First-principles data

## W_Ga with added F near the a-HfO2/a-InGaZnO4 interface, d_int = 1.4 Å (in a-InGaZnO4, from interface #1)
HSE results
remark: one site in one model; includes a wider rearrangement of the stack; not checked against measurements
binding energy with respect to atomic F (positive = exothermic binding), q = +2 → +2: 3.99 eV
binding energy with respect to atomic F (positive = exothermic binding), q = +1 → +1: 5.03 eV
fluorine binding energy (positive when bound, relative to the free atom) for EF at the top of the valence band of amorphous InGaZnO4: 0.54 eV
binding energy Eb referenced to an isolated F atom, positive for a bound state, for the Fermi level at the middle of the amorphous InGaZnO4 band gap: 1.85 eV
binding energy with respect to atomic F (positive = exothermic binding) at EF = EC of amorphous InGaZnO4: 3.16 eV

## Al2SbAs (space group P-4m2), Pd on Al's site, an ordered alloy
HSE results
300 K emission peak width (FWHM) for capture of a VBM hole by the -1 charge state: 0.25 eV

## cubic RuAl (space group Pm-3m), randomly distributed In_Ru substitutional defects, Ru-site fraction 6%, overall site fraction 2.8/100
GGA-PBEsol results
typical In–In nearest-neighbor distance: 4.74 Å
typical distance d(In–Ru) to the closest Ru atom: 2.84 Å
typical distance d(In–Al) to the closest Al atom: 2.73 Å
typical Ru–Ru nearest-neighbor distance: 2.96 Å
typical distance d(Ru–Al) to the closest Al atom: 2.53 Å
typical Al–Al nearest-neighbor distance: 2.86 Å

## vapor-phase ligand metathesis of Hf(C2H5)Cl3 with Zn(C2H5)2 giving Hf(C2H5)2Cl2 and Zn(C2H5)Cl
PW6B95-D3(BJ)//ωB97X-D3(BJ) results
remark: not checked against measurements; the saddle lies below the separated products; a lower saddle may exist; part of the path wasn't followed, so the barrier may be higher
enthalpy of activation at 298 K measured from the separated reactants along the singlet path: -10.1 kJ mol⁻¹

## CH3CH2I* → C2H5* + I* on Ir(111) already carrying 2.9 × 10¹⁴ PF3/cm², simulation cell of 1.03 nm² in the surface plane
rev-vdW-DF2 results
remark: this method missed its lab check on clean surfaces' barriers; any barrier to entering the layer is left out
transition-state energy relative to the gas-phase reactant: -0.59 eV

## β-Si3N4(0001) with 6.0 NH2/nm² and 6.0 NH/nm², band of the Ru-N stretch of NH bonded to Ru and Si (mixed with the skeletal bend at Si bonded to four N; one mode per cell) at the reacting site after the step N-H* + Ru(EtCp)(dmpd) → N-Ru(EtCp)* + Hdmpd (dmpd = 2,4-dimethylpentadienyl), lateral cell size 1.5 nm²
rev-vdW-DF2 results
remark: such values missed their lab check in r2SCAN+rVV10; the product may have lower forms; less sure, as it couples to atoms that were held
harmonic wavenumber: 663 cm⁻¹

## scission of Ti(C6H6)2* into Ti(C6H6)* and C6H6* on Si-terminated TiSi2 (111) in the C54 structure, precovered with 8.8 silicon atoms per nm², simulation cell of 1.82 nm² in the surface plane
harmonic transition-state theory on RPBE//rev-vdW-DF2 results
remark: the search may have missed a lower arrangement of the layer; DFT didn't follow the whole path; may be too fast, as any rise to the separated fragments isn't counted
decadic logarithm of the forward rate coefficient in s⁻¹ at 200 °C: 11.2
decadic logarithm of the forward rate coefficient in s⁻¹ at 300 °C: 11.9
decadic logarithm of the forward rate coefficient in s⁻¹ at 400 °C: 12.4
log10 of the reactive sticking probability at 300 °C: -2.8

## amorphous In-Ga-Zn oxide (In:Ga:Zn = 4:1:1), O atom (bonded to 1 In, 2 Ga and 1 Zn at 1.86 to 2.15 Å), defect-free, quenched sample 6
r2SCAN with semicore states results
remark: such values missed their lab check; a learned potential made the glass
nuclear quadrupole coupling constant C_Q of ¹⁷O: -2.05 MHz